r2SCAN on r2SCAN+rVV10 geometries predicts that intact adsorbed EtI on a-SiO₂ functionalized with OH at 4.1 groups/nm² (surface coverage 0.69 nm⁻²) (remark: one small patch, and a learned potential made the glass; the surface is metastable, as it has a lower form) has an adsorbate-induced VL shift vs. the surface before adsorption of 0.38 eV.